Calculated properties

[r2SCAN+rVV10] vacuum-separated Hf₀.₅Zr₀.₅O₂ (011) slab containing 12 cation planes and constructed from the non-centrosymmetric orthorhombic structure (space group Pca2_1), polarization along the c axis, alternating Hf/Zr layers, per 37 Å² surface cell: 3 adsorbed H₂O per side, 1 H⁺ moved from the positive to the negative side (remark: not checked against measurements): average bond length in cation layer 7 from the positive polar surface = 2.140 Å, average bond length in cation layer 8 from the positive polar surface = 2.139 Å, average bond length in cation layer 9 from the positive polar surface = 2.139 Å, average bond length in cation layer 10 from the positive polar surface = 2.140 Å, average bond length in cation layer 11 from the positive polar surface = 2.139 Å, average bond length in cation layer 12 from the positive polar surface = 2.117 Å